Calculated properties

non-crystalline InGaZnO4 with an adsorbate-free surface, reaction HfCl3* → HfCl2* + Cl* (further dissociation; following HfCl4 → HfCl3* + Cl*; the grafted Hf is bonded to three O of the surface), periodic cell with a 1.16 nm² cross section by HSE06-D3(BJ)//r2SCAN+rVV10 (remark: not checked against measurements; one patch of a glass that a learned potential made; other bonds change too) → reaction energy 0.26 eV
SiO2(101) (α-cristobalite, single SiOH: 4.9 nm⁻²), surface O atom (bonded to H and Si, and to B of the adsorbate; donating an H bond to O; level with the adsorbate-free surface's top heavy atom) beside intact adsorbed BH3, surface coverage 0.61 nm⁻² by r2SCAN on r2SCAN+rVV10 geometries → Bader charge of O (ground state) -1.51 e, Bader charge of O (with the core hole, counting its charge) -0.95 e